Q: What does rSCAN give for Bi substituting for Nb in fergusonite YNbO4 (space group C2/c) (1 in 4) (remark: doubtful: it includes the strain energy of another functional's geometry)?
A: The energy of substitution is 7.05 eV.

Q: What does r2SCAN give for the (100) surface of EuHBr (space group P4/nmm) (4.1 Å film) (remark: doubtful: it includes the strain energy of another functional's geometry)?
A: The surface energy σ is 0.37 J/m^2.

Q: What does HSE06 give for ordered In0.5Ga0.5O (space group R-3m)?
A: The computed electronic band gap is 0.00 eV.

Q: What does r2SCAN give for La3Co(100) (space group Pnma) (6.9 Å thick film)?
A: The computed electronic band gap is 0.00 eV.
In experiments on bulk La3Co (D0_11, Pnma), the band gap is 0 eV (a metal, no gap).

Q: What does LDA give for a substitutional sulfur impurity at the arsenic site in InAl2P2As (space group P6_3mc) (sublattice concentration 1/8) (remark: doubtful: it includes the strain energy of another functional's geometry)?
A: The energy of substitution is -0.52 eV.

Task: estimate the HSE06 result for Ba2Pd6CuP (space group R-3m).
Answer: DOS near E_F (about ±0.2 eV) 0.148 states/eV per atom

Q: What does r2SCAN give for GeSi3C3Sn (space group Amm2)?
A: The lattice parameter along the a axis is 3.342 angstrom, the b-axis lattice constant is 6.879 angstrom and the lattice parameter c is 9.753 angstrom.

Task: estimate the r2SCAN result for KCeSiS4 (space group P2_1/m).
Answer: largest on-site spin moment 0.989 μ_B